orthorhombic CaPd₅Sn₃ (Cmcm) was studied in r2SCAN, where its L* value equals 82, its CIELAB red-green coordinate a* equals 0.00, its b* value equals 7 and its colour coordinate C* (CIELAB) equals 7.
Within r2SCAN, hexagonal Sc₄As₃Te (P6₃/mmc) is found to have a L* value of 68, a CIELAB red-green coordinate a* of -2, a b* value of -4 and a colour coordinate C* (CIELAB) of 5.
Within r2SCAN, orthorhombic BaAu₇Ge₂ (Cmmm) is found to have a L* value of 72, a CIELAB red-green coordinate a* of 7, a b* value of -3 and a colour coordinate C* (CIELAB) of 7.
Within r2SCAN, Ca3Pd4In2 (C2/m) is found to have a L* value of 79, a CIELAB red-green coordinate a* of 0.00, a b* value of 8 and a colour coordinate C* (CIELAB) of 8.